Simulation summary

Crystal	Space group	Functional	Remark	Result
Pb3Zr2TiO9	#8	r2SCAN	signs depend on the cell's orientation	piezoelectric stress coefficient (e11) 3.24 C/m²; piezoelectric stress coefficient (e12) 1.59 C/m²; piezoelectric stress coefficient (e13) -0.74 C/m²; piezoelectric stress coefficient (e15) 0.55 C/m²; piezoelectric stress coefficient (e24) -1.53 C/m²; piezoelectric stress coefficient (e26) 4.60 C/m²
La2WO6	#19	r2SCAN	signs depend on the cell's orientation	piezoelectric stress coefficient (e14) 0.03 C/m²; piezoelectric stress coefficient (e25) 0.66 C/m²; piezoelectric stress coefficient (e36) -0.26 C/m²
GeNb2O6	Cc	r2SCAN	signs depend on the cell's orientation	piezoelectric stress coefficient (e11) 1.03 C/m²; piezoelectric stress coefficient (e12) 0.62 C/m²; piezoelectric stress coefficient (e13) 0.53 C/m²; piezoelectric stress coefficient (e15) 0.28 C/m²; piezoelectric stress coefficient (e24) 0.97 C/m²; piezoelectric stress coefficient (e26) 0.04 C/m²
Ba(AsF6)2	#1	r²SCAN+rVV10 and r²SCAN	signs depend on the cell's orientation	piezoelectric stress coefficient (e11) -0.02 C/m²; piezoelectric stress coefficient (e12) 0.01 C/m²; piezoelectric stress coefficient (e13) -0.04 C/m²; piezoelectric stress coefficient (e14) -0.01 C/m²; piezoelectric stress coefficient (e15) 0.05 C/m²; piezoelectric stress coefficient (e16) -0.07 C/m²
ZnIn2Te3S	#1	r²SCAN+rVV10 and r²SCAN	signs depend on the cell's orientation	piezoelectric stress coefficient (e31) 0.04 C/m²; piezoelectric stress coefficient (e32) -0.03 C/m²; piezoelectric stress coefficient (e33) -0.04 C/m²; piezoelectric stress coefficient (e34) 0.01 C/m²; piezoelectric stress coefficient (e35) 0.02 C/m²; piezoelectric stress coefficient (e36) 0.17 C/m²
SiNF	Pmn21	r²SCAN+rVV10 and r²SCAN	signs depend on the cell's orientation	piezoelectric stress coefficient (e15) 0.04 C/m²; piezoelectric stress coefficient (e24) 0.03 C/m²; piezoelectric stress coefficient (e31) 0.16 C/m²; piezoelectric stress coefficient (e32) -0.10 C/m²; piezoelectric stress coefficient (e33) 0.25 C/m²
SrCa3Ge2	Pmc21	r2SCAN	signs depend on the cell's orientation	piezoelectric stress coefficient (e15) 0.33 C/m²; piezoelectric stress coefficient (e24) -0.13 C/m²; piezoelectric stress coefficient (e31) 0.08 C/m²; piezoelectric stress coefficient (e32) -0.25 C/m²; piezoelectric stress coefficient (e33) 0.28 C/m²
NaGaCl4	#19	r²SCAN+rVV10 and r²SCAN	signs depend on the cell's orientation	piezoelectric stress coefficient (e14) -0.01 C/m²; piezoelectric stress coefficient (e25) 0.03 C/m²; piezoelectric stress coefficient (e36) 0.12 C/m²